monoclinic WP<sub>2</sub>, (001) biaxial strain, ε = -0.5%; WC; density of states within about 0.2 eV of the Fermi level: 0.278 states/eV per atom
Au2PbSnO4 [P-3m1]; r2SCAN; density of states within about 0.2 eV of the Fermi level: 0.353 states/eV per atom
Fe<sub>6</sub>GeSi [P4/mmm, no. 123], (001) biaxial strain, ε = +2%; PBE; density of states within about 0.2 eV of the Fermi level: 0.752 states/eV per atom; spin polarisation near the Fermi level: -59.22 %; largest spin moment on one atom: 2.275 μB; energy relative to the unstrained cell: 3.368 meV/atom; mean in-plane stress, positive in tension: 1.995 GPa
Ni<sub>2</sub>CuSn [Fm-3m, no. 225], ε_[111] = +2.4%, uniaxial; WC; density of states within about 0.2 eV of the Fermi level: 0.574 states/eV per atom; mean Fermi velocity: 5.906 10⁵ m/s
Mg<sub>2</sub>CoAg [P4/mmm, no. 123]; PBE (remark: doubtful); density of states within about 0.2 eV of the Fermi level: 0.562 states/eV per atom
RuFe2Ni [P4/mmm]; PBE; density of states within about 0.2 eV of the Fermi level: 1.692 states/eV per atom; mean Fermi velocity: 1.841 10⁵ m/s; spin polarisation near the Fermi level: -24.49 %; largest spin moment on one atom: 2.723 μB
NbSe<sub>2</sub>, freestanding sheet, +2.4% in-plane biaxial strain; GFN1-xTB (tight binding); density of states within about 0.2 eV of the Fermi level: 1.609 states/eV per atom; energy relative to the unstrained cell: 6.027 meV/atom; mean in-plane stress, positive in tension: 1.298 N/m
FeNi2Sn3 [Cmmm]; AM05; density of states within about 0.2 eV of the Fermi level: 0.610 states/eV per atom
SnGe [Imm2, no. 44], (010) biaxial strain, ε = +1%; LDA (remark: doubtful); density of states within about 0.2 eV of the Fermi level: 0.131 states/eV per atom
KIrIn [F-43m, no. 216]; PBE; density of states within about 0.2 eV of the Fermi level: 0.808 states/eV per atom; mean Fermi velocity: 3.108 10⁵ m/s
Nb2CN [Imm2]; PBEsol; density of states within about 0.2 eV of the Fermi level: 0.498 states/eV per atom; mean Fermi velocity: 3.470 10⁵ m/s
AgCu [P3m1, no. 156], (11-20) biaxial strain, ε = -2.25%; r2SCAN; density of states within about 0.2 eV of the Fermi level: 0.270 states/eV per atom; mean Fermi velocity: 11.72 10⁵ m/s; mean in-plane stress, positive in tension: -3.356 GPa
BaSrBi<sub>6</sub> [P4/mmm, no. 123], ε_[100] = -2%, uniaxial; PBEsol (remark: doubtful); density of states within about 0.2 eV of the Fermi level: 0.532 states/eV per atom; energy relative to the unstrained cell: 0.846 meV/atom
AsSe [Fm-3m]; MS2 (remark: doubtful); density of states within about 0.2 eV of the Fermi level: 0.641 states/eV per atom; mean Fermi velocity: 12.77 10⁵ m/s
PtVSi [P63/mmc], +1.5% biaxial strain in the (0001) plane; PBEsol; density of states within about 0.2 eV of the Fermi level: 1.018 states/eV per atom; spin polarisation near the Fermi level: 8.41 %; largest spin moment on one atom: 0.375 μB; energy relative to the unstrained cell: 8.182 meV/atom; mean in-plane stress, positive in tension: 6.244 GPa
TaNb<sub>3</sub>As<sub>2</sub>P<sub>2</sub> [Pmm2, no. 25], ε_[001] = +2.4%, uniaxial; PBEsol; density of states within about 0.2 eV of the Fermi level: 0.173 states/eV per atom; energy relative to the unstrained cell: 5.342 meV/atom; uniaxial stress, positive in tension: 4.362 GPa
HfTiVN<sub>3</sub> [I4mm, no. 107]; optB88-vdW; density of states within about 0.2 eV of the Fermi level: 0.509 states/eV per atom
Mg<sub>4</sub>Ni<sub>3</sub> [C2/m, no. 12], (001) biaxial strain, ε = -4.5%; PBEsol; density of states within about 0.2 eV of the Fermi level: 0.610 states/eV per atom; energy relative to the unstrained cell: 13.69 meV/atom; mean in-plane stress, positive in tension: -2.527 GPa
Ag<sub>2</sub>CdPb [Fm-3m, no. 225], keeping the Li<sub>2</sub>CdPb lattice; r2SCAN; density of states within about 0.2 eV of the Fermi level: 0.286 states/eV per atom; mean Fermi velocity: 12.22 10⁵ m/s
WNbS<sub>4</sub> [P-6m2, no. 187]; PBEsol; density of states within about 0.2 eV of the Fermi level: 0.420 states/eV per atom
HfZrSnTe6 [P3m1]; PBE+D3(BJ); density of states within about 0.2 eV of the Fermi level: 0.348 states/eV per atom
CrTiHfN<sub>3</sub> [Imm2, no. 44]; LDA; density of states within about 0.2 eV of the Fermi level: 0.373 states/eV per atom; spin polarisation near the Fermi level: -20.43 %; largest spin moment on one atom: 1.854 μB
MoPdGe [P4/nmm]; PW91; density of states within about 0.2 eV of the Fermi level: 0.664 states/eV per atom
Pt<sub>2</sub>Cu<sub>3</sub> [P-3m1, no. 164], keeping the Pt<sub>2</sub>Al<sub>3</sub> lattice; WC (remark: doubtful); density of states within about 0.2 eV of the Fermi level: 0.785 states/eV per atom
TaW6 [C2/m]; PBEsol (remark: doubtful: the k-mesh, or the interpolation on it, may be too coarse); density of states within about 0.2 eV of the Fermi level: 0.393 states/eV per atom
SrPd<sub>2</sub>As<sub>2</sub> [I4/mmm, no. 139], keeping the SrFe<sub>2</sub>As<sub>2</sub> lattice; PBE; density of states within about 0.2 eV of the Fermi level: 0.811 states/eV per atom; Drude plasma energy (mean over directions): 4.675 eV; Drude plasma energy (in the basal plane): 3.658 eV; Drude plasma energy (along c): 6.229 eV; resistivity times mean free path, ρλ (mean over directions): 11.12 10⁻¹⁶ Ω m²; resistivity times mean free path, ρλ (in the basal plane): 15.83 10⁻¹⁶ Ω m²
MoRu [P4/mmm, no. 123], keeping the MoCu lattice; r2SCAN; density of states within about 0.2 eV of the Fermi level: 1.152 states/eV per atom; mean Fermi velocity: 5.832 10⁵ m/s
NiGaZn<sub>2</sub> [P4/mmm, no. 123], (001) biaxial strain, ε = +0.5%; PBEsol; density of states within about 0.2 eV of the Fermi level: 0.393 states/eV per atom
PbBiGaTe<sub>4</sub> [I-4m2, no. 119], keeping the PbBiSbTe<sub>4</sub> lattice; PBEsol (remark: doubtful); density of states within about 0.2 eV of the Fermi level: 0.424 states/eV per atom
NiAs-type TiAs [P63/mmc], +1.6% biaxial strain in the (0001) plane, other dimensions held; r2SCAN; density of states within about 0.2 eV of the Fermi level: 0.769 states/eV per atom; mean Fermi velocity: 3.048 10⁵ m/s; energy relative to the unstrained cell: 6.968 meV/atom; mean in-plane stress, positive in tension: 3.759 GPa
ZrCo<sub>3</sub>B<sub>2</sub> [P6/mmm, no. 191], ε_[11-20] = +1%, uniaxial; PBEsol; density of states within about 0.2 eV of the Fermi level: 0.545 states/eV per atom; energy relative to the unstrained cell: 0.880 meV/atom; uniaxial stress, positive in tension: 3.009 GPa
InGa<sub>2</sub>N<sub>2</sub>Sb [Imm2, no. 44]; r2SCAN+D4; density of states within about 0.2 eV of the Fermi level: 0.171 states/eV per atom